DFT results

formula & symmetry & theory & magnetization M [μB/atom] \\
\hline
V$_{2}$MnNiIr$_{2}$Al$_{2}$ & P$\bar{4}$m2 & r2SCAN meta-GGA & 0.02 \\
Tl$_{3}$Ca$_{2}$NpSe$_{6}$ & C2/m & r2SCAN+rVV10 & 0.00 \\
Ba$_{3}$RuN$_{3}$ & Cmcm & r2SCAN meta-GGA & 0.00 \\
La$_{6}$TcI$_{10}$ & P$\bar{1}$ & r2SCAN+rVV10 & 0.00 \\
Ag3Hf2F14 & P-1 & r2SCAN meta-GGA & 0.00 \\
GdBrF2 & R-3m & r2SCAN+rVV10 & 1.75 \\
RbTl$_{2}$WF$_{6}$ & C2/m & r2SCAN+U & 0.30 \\
MnPdAuAl & F-43m & r2SCAN meta-GGA & 1.07 \\
Na$_{3}$Ce$_{2}$YS$_{6}$ & C2/m & r2SCAN meta-GGA & 0.17 \\
Rb$_{2}$EuF$_{6}$ & P$\bar{3}$m1 & r2SCAN meta-GGA & 0.56 \\
SrNb(BO$_{3}$)$_{2}$ & P$\bar{1}$ & r2SCAN meta-GGA & 0.10 \\
MgTiIn$_{2}$ & P4/mmm & r2SCAN meta-GGA & 0.00 \\
K3NpTi2Te6 & C2/m & r2SCAN+rVV10 & 0.50 \\
Fr$_{2}$KPuBr$_{6}$ & Fm$\bar{3}$m & r2SCAN+U & 0.50 \\
NaCdPuCl$_{6}$ & P$\bar{3}$1c & r2SCAN+rVV10 & 0.56 \\
EuCu(SeO$_{3}$)$_{2}$ & C2/c & r2SCAN+U & 0.60 \\
Ag$_{4}$ICl$_{8}$ & C2/m & r2SCAN+rVV10 & 0.00 \\
LaTa$_{2}$Fe$_{9}$ & R$\bar{3}$m & r2SCAN meta-GGA & 1.55 \\
BaLa2Mn6Si6 & I4/mmm & r2SCAN meta-GGA & 0.00 \\
(ClO2)RhF5 & P21/c & r2SCAN+rVV10 & 0.11 \\
NaFe(SO4)2 & C2/m & r2SCAN+U & 0.00 \\
Fe3(O2)4(PO4)2 & C2/m & r2SCAN+U & 0.00 \\
GdScSi & I4/mmm & r2SCAN meta-GGA & 2.69 \\
V$_{4}$OF$_{11}$ & P1 & r2SCAN+U & 0.44 \\
LiAc2USe6 & R3, no. 146 & r2SCAN+rVV10 & 0.00 \\
FeIrGa & P-62m & r2SCAN meta-GGA & 1.15 \\
Zn4MnTe5 & Cm & r2SCAN+rVV10 & 0.00 \\
Na$_{2}$CeInS$_{4}$ & P2/m & r2SCAN meta-GGA & 0.12 \\
Cs$_{3}$Pd$_{2}$Br$_{7}$ & I4/mmm & r2SCAN+rVV10 & 0.00 \\
CuZnMo$_{2}$O$_{8}$ & P1 & r2SCAN+U & 0.08 \\
Li$_{2}$MnAsO$_{6}$ & C2 & r2SCAN+U & 0.20 \\
Fe$_{2}$TiSn & P4/mmm & r2SCAN meta-GGA & 1.06 \\